Within PBEsol, Ba₄BrHN₂ in R3̄m, #166 (biaxial ε_∥ = -0.75%, (0001) plane) is found to have a lowest ω_opt(Γ) (< 0 if imaginary) of 22.62 cm⁻¹.

intermetallic Ni₂PtAg₃Bi₆ in R3̄, #148 (biaxially strained by +1% in the (0001) plane, cell otherwise fixed) was studied in PET-OMAD-S (machine-learned potential), where its strain energy E_s equals 2.360 meV atom⁻¹ and its mean in-plane stress (negative in compression) equals 1.632 GPa.

Within PBEsol+DMFT, AsNi₂SiY in Fmm2, #42 is found to have a calculated bandgap of 0.00 eV.

Ga2S5 in C2/m was studied in r²SCAN+D3(BJ), where its D_calc equals 3.340 g/cm³, its mean NN distance equals 2.269 Å, its lattice parameter a equals 11.96 Å, its b lattice parameter equals 3.549 Å, its cell parameter along the c axis equals 8.646 Å and its ∠(a, c) of the conventional cell equals 125.7 °.

Within HSE06, the francium palladium hydride FrPdH in Cmcm, #63 is found to have a lowest ω_opt(Γ) (< 0 if imaginary) of 24.05 cm⁻¹.

Within GFN1-xTB (tight binding), AlB₅N₆ in P3m1, #156 (biaxially strained by +2.25% in the (0001) plane, cell otherwise fixed) is found to have a strain energy E_s of 16.06 meV atom⁻¹ and a mean in-plane stress (negative in compression) of 16.05 GPa.

Within OFR2, AlSiTe in R3̄m, #166 is found to have a calculated bandgap of 1.07 eV.

Within r²SCAN+D3(BJ), BaBrI in Pnma, #62 is found to have a lowest ω_opt(Γ) (< 0 if imaginary) of 47.47 cm⁻¹, an average high-frequency dielectric constant of 3.842 and a n_∞ (orientational average) of 1.960.

Within LDA, intermetallic SrPt₃Cu₂ in P6/mmm, #191 (remark: doubtful) is found to have a DOS near E_F (about ±0.2 eV) of 0.496 states/eV per atom.

rhombohedral BiFeO₃ in R3c, #161 (biaxially strained by +2% in the (101̄0) plane, cell otherwise fixed) was studied in HSE06 (remark: without LO-TO splitting), where its maximum zone-center phonon frequency (no LO-TO splitting) equals 662 cm⁻¹. As measured, unstrained BiFeO3 (rhombohedral R3c) has a highest zone-centre phonon of 525 cm⁻¹ (bulk sample, E mode, Raman spectroscopy).

Within PET-OMat-S (machine-learned potential), As₄Ge₃ in Fd3̄m, #227 is found to have a ν_H of 0.396, a polycrystalline longitudinal sound velocity of 3.691 km/s, a polycrystalline transverse sound velocity of 1.533 km/s and a Debye temperature Θ_D from the average sound velocity of 181.3 K.

Within optB86b-vdW, LuNbO₂S₂ in C2, #5 (remark: doubtful: it includes the strain energy of another functional's geometry) is found to have an E_form of -2.27 eV/atom.

the scandium indium yttrium nitride Sc₄In₂YN₇ in R3m, #160 was studied in HISS, where its calculated minimum vertical band gap equals 3.069 eV.

intermetallic InGaBi₂ in P3m1, #156 was studied in AM05, where its E_form equals 0.07 eV/atom.

Within LDA, B₂C₂Mg in Pnnm, #58 (under +5.4% shear between [010] and [001]) is found to have a calculated bandgap of 1.15 eV.

Within PBEsol, the vanadium silicide V₃Si₂ in P4/mbm, #127 is found to have a DOS near E_F (about ±0.2 eV) of 0.902 states/eV per atom.